| compound | case | theory | remark | result |
|---|---|---|---|---|
| amorphous indium gallium zinc oxide with an atomic ratio of In:Ga:Zn = 1:4:1 | O atom (bonded to 2 In and 1 Ga at 1.87 to 2.08 Å), defect-free, quenched sample 2 | LAK on r²SCAN geometries | such values missed their lab check; a learned potential made the glass | NQCC C_Q for ¹⁷O 4.05 MHz |
| α-cristobalite SiO2(101) with 4.9 single silanols per nm² | band of the C-C stretch of CH bonded to two C and Hf (the higher in wavenumber of 2 such; 2 modes per cell) at the reacting site before the step O-Hf(C5H5)(NMe2)2* → O-HfH(C5H5)(NMe2)* + MeN=CH2 (earlier: HfCp(NMe2)3 binds at O-H and loses NMe2 as HNMe2), 1.6 nm² cell | r²SCAN+rVV10 | not checked against measurements | IR band intensity per simulation cell (electric field along the surface normal) 0.1 km/mol |